Simulation summary

| crystal | symmetry | case | functional | remark | result |
|---|---|---|---|---|---|
| NbZrSi(010) surface | Pnma, no. 62 | t_film = 3.6 Å | MS-PBEl | - | work function 3.16 eV |
| CsCeCuS3 | Cmcm | Rb substituting for Cs, 16.7% Rb | HSE | - | calculated widest gap near the Fermi level 1.904 eV; calculated gap between filled and empty levels 1.904 eV |
| Mo₂V₂C₃(001) surface | C2/m, no. 12 | t_film = 15.2 Å | r²SCAN | - | surface energy 2.40 J/m² |
| Cd₁₂Be₃AsSe₁₄ | I-4, no. 82 | - | DFT-LDA | doubtful: the moment doesn't fit the electron count, so bands are partly filled on this k-mesh | largest spin moment on one atom 0.136 μB |